First-principles data

the aqueous cleavage of the Si-Si bond of SiH(OSiH3)2-SiH3 (a cluster model of silicon's native oxide) by water (in neat water with 3 additional explicit waters, associative route) was studied in ωB97M-V/SMD//B3LYP-D4 (remark: this method missed its lab check), where its contribution of the gas-phase electronic energy to Δ‡G at T = 25 °C equals 139.6 kJ/mol, its solvation part of ΔG_act (continuum model, T = 25 °C) equals -93.8 kJ/mol, its ZPE correction to the activation free energy at 25 °C equals 2.8 kJ/mol, its thermal enthalpy component of the free energy barrier at 25 °C equals -4.2 kJ/mol and its entropic barrier −TΔS‡ at 25 °C equals 55.0 kJ/mol.
An arsenic-for-oxygen substitution (AsO) in β-gallium oxide (charge +2, spin 1/2, on the O site with 3 Ga at a mean 1.91 Å, about C1 symmetry, nucleus: O with 3 Ga at 1.84 to 1.98 Å, 2.96 Å from the atom with the most spin) was studied in hybrid DFT (HSE06) (remark: this charge is never the stable one), where its PAW-sphere p spin population of the atom equals 0.049 electrons.
The reaction [C5H7O2]* + Ru(PhEt)(Et-chd) → [C5H7O2]Ru(PhEt)* + Et-chd (Ru(PhEt)(Et-chd) = (1-ethyl-1,4-cyclohexadiene)(ethylbenzene)ruthenium) at a full inhibitor layer of acetylacetone (enol) (bound by Hacac → C5H7O2* + ½ H2; 2.5 per nm²), less one molecule per cell, on bare Ru(0001) (1.57 nm² cell, gas at 10 Pa) was studied in transition-state theory on r2SCAN+rVV10 (remark: not checked against measurements; from a constrained structure, not a true saddle; other bonds change too; the constraint may raise the top; the true top may be higher; with estimated vibrations), where its log10 of the net rate per site in s⁻¹ at 150 °C, for this reaction in the absence of competing ones equals -12.7, its log10 of the net rate per site in s⁻¹ at 250 °C, for this reaction in the absence of competing ones equals -10.3 and its log10 of the net rate per site in s⁻¹ at 350 °C, for this reaction in the absence of competing ones equals -8.6.
The reaction HfCp(NMe2)3 → C11H22HfN3* + H* (by C-H scission; HfCp(NMe2)3 = (cyclopentadienyl)tris(dimethylamido)hafnium) at a full inhibitor layer of 3-hexyne (bound by hexyne → C6H9* + ½ H2; 2.7 per nm²) on bare Cu(111) slab (1.48 nm² slab cell, gas phase at 10 Pa) was studied in transition-state theory on r2SCAN+rVV10 (remark: not checked against measurements; an unconfirmed saddle; the inhibitors move aside, over an unknown barrier; with estimated vibrations), where its Arrhenius activation energy of the reaction from the adsorbed state at 250 °C equals 1.55 eV, its log10 of the attempt frequency for reaction from the adsorbed state in s⁻¹ at 250 °C equals 12.7, its log10 of the rate constant from the adsorbed state in s⁻¹ at 250 °C equals -2.2 and its log10 of the reactive sticking coefficient at 250 °C equals -14.2.